Simulation summary

Compound & Space group & Method & Remark & ΔE$_{mix}$ vs. Pm$\bar{3}$m CrIr$_3$ and Pm$\bar{3}$m CrCo$_3$ [meV/atom] \\
\hline
Cr2Co3Ir3 & Fmmm & r²SCAN & doubtful: the cell and its end members may not have kept one structure & -109.6 \\